First-principles data

Task: estimate the Boltzmann equation in r2SCAN+rVV10 result for Rb2InGe4As7 [Cm] (remark: without scattering by electrons).
Answer: ratio of the lattice thermal conductivity in r2SCAN with dispersion forces at 300 K in the best direction to that in the worst 8.58, lattice thermal conductivity in r2SCAN with dispersion forces at 300 K in the worst direction 0.38 W/(m K) and mean lattice thermal conductivity at 300 K by the Boltzmann equation in r2SCAN 1.53 W/(m K)

Task: estimate the Boltzmann equation in r2SCAN+rVV10 result for Y5CuTe4 [I4/m] (remark: without scattering by electrons; metallic, and in good metals electrons carry most of the heat; the lattice part leaves out scattering by electrons, so may be too high).
Answer: ratio of the lattice thermal conductivity in r2SCAN with dispersion forces at 300 K in the best direction to that in the worst 1.73, lattice thermal conductivity in r2SCAN with dispersion forces at 300 K in the worst direction 6.40 W/(m K) and mean lattice thermal conductivity at 300 K by the Boltzmann equation in r2SCAN 7.96 W/(m K)

Task: estimate the Boltzmann equation in r2SCAN+rVV10 result for Tm2GeTe [R-3m] (remark: without scattering by electrons; metallic, and in good metals electrons carry most of the heat; the lattice part leaves out scattering by electrons, so may be too high).
Answer: ratio of the lattice thermal conductivity in r2SCAN with dispersion forces at 300 K in the best direction to that in the worst 1.15, lattice thermal conductivity in r2SCAN with dispersion forces at 300 K in the worst direction 12.17 W/(m K) and mean lattice thermal conductivity at 300 K by the Boltzmann equation in r2SCAN 13.38 W/(m K)

Q: What does Boltzmann equation in r2SCAN+rVV10 give for Mg2CdS3 [Cc]?
A: The ratio of the lattice thermal conductivity in r2SCAN with dispersion forces at 300 K in the best direction to that in the worst is 1.24, the lattice thermal conductivity in r2SCAN with dispersion forces at 300 K in the worst direction is 6.67 W/(m K), the mean width of the phonons, as a share of their frequency, in r2SCAN with dispersion forces at 300 K is 1.2 % and the mean lattice thermal conductivity at 300 K by the Boltzmann equation in r2SCAN is 7.46 W/(m K).

Task: estimate the Boltzmann equation in r2SCAN+rVV10 result for Ga4GeBi2Te [I-42m] (remark: without scattering by electrons; metallic, and in good metals electrons carry most of the heat; the lattice part leaves out scattering by electrons, so may be too high).
Answer: ratio of the lattice thermal conductivity in r2SCAN with dispersion forces at 300 K in the best direction to that in the worst 1.18, lattice thermal conductivity in r2SCAN with dispersion forces at 300 K in the worst direction 6.93 W/(m K) and mean lattice thermal conductivity at 300 K by the Boltzmann equation in r2SCAN 7.78 W/(m K)

Q: What does Boltzmann equation in r2SCAN+rVV10 give for FeAl2Se4 [P-3m1] (remark: without scattering by spins)?
A: The ratio of the lattice thermal conductivity in r2SCAN with dispersion forces at 300 K in the best direction to that in the worst is 6.57, the lattice thermal conductivity in its worst direction at 300 K by the Boltzmann equation in r2SCAN is 0.97 W/(m K) and the mean lattice thermal conductivity at 300 K by the Boltzmann equation in r2SCAN is 4.56 W/(m K).